Calculated properties

crystal, space group, system, functional, volume change [%]
GeSnSTe, P4/mmm, at 4 GPa, DFT (r2SCAN), -6.407
AlTaO4, P-4m2, at 4 GPa, DFT (PBE), -2.117